Simulation summary

We ran LAK on interstitial H in a stack of amorphous HfO2 between TiN(001) electrodes (3.2 Å inside the electrode from interface 1, 8.6×10¹³ per cm²) (remark: one site in one model; only its sign was checked against measurements) and found that its change in n-type Schottky barrier height, ΔSBH_n (positive with rising EWF) is 0.00 eV.
We ran r2SCAN on interstitial H in a stack of monoclinic HfO2(010) between Mo(110) electrodes with 5.6 more O per nm² (4.1 Å from the electrode's outer plane at interface 1, in the monoclinic HfO2, 9.4×10¹³ per cm²) (remark: one site in one model; the defect moves or rebonds away from this site; only its sign was checked against measurements) and found that its change in n-type Schottky barrier height, ΔSBH_n (positive with rising EWF) is -0.03 eV.